BiAmRu2O7 (No. 74) | DFT (r2SCAN) | net magnetic moment: 0.5 μB/atom
AgTe2F11 (No. 46) | hybrid DFT (HSE06) | calculated least direct gap: 2.75 eV | calculated band gap with spin-orbit coupling: 2.72 eV | calculated least direct gap with spin-orbit coupling: 2.73 eV
Na2Ga2As3 (P21/c) | DFT (r2SCAN) | mean Bader basin volume (Na): 10.5 Å³ | mean Bader basin volume (Ga): 16.7 Å³ | mean Bader basin volume (As): 35.0 Å³
CeNi3 (No. 194) | DFT (r2SCAN) | nearest neighbours (Ni–Ni): 2.43 Å | nearest neighbours (Ce–Ni): 2.82 Å